Simulation summary

Q: What does r2SCAN+D3(BJ) give for gamma-GaSe (R3m) (+2.4% biaxial strain in the (0001) plane, other dimensions held)?
A: The mean distance to the nearest neighbour is 2.462 Å, the shortest distance from Ga to its first shell of neighbours is 2.438 Å and the longest distance from Ga to its first shell of neighbours is 2.485 Å.

Q: What does r2SCAN give for Ge5STe4 (Cm) (+2.4% biaxial strain in the (001) plane, other dimensions held)?
A: The mean distance to the nearest neighbour is 2.704 Å, the shortest distance from Te to its first shell of neighbours is 2.795 Å and the longest distance from Te to its first shell of neighbours is 3.457 Å.

Q: What does PBEsol give for MoNbW2 (Pmmm) (+1.12% shear strain between [100] and [001])?
A: The mean distance to the nearest neighbour is 2.740 Å, the shortest distance from W to its first shell of neighbours is 2.740 Å and the longest distance from W to its first shell of neighbours is 2.769 Å.

Task: estimate the PBEsol result for C15 Bi2Rb (on the lattice of CsBi2).
Answer: mean distance to the nearest neighbour 3.604 Å and mean distance from the Rb site to its 16 nearest neighbours 4.040 Å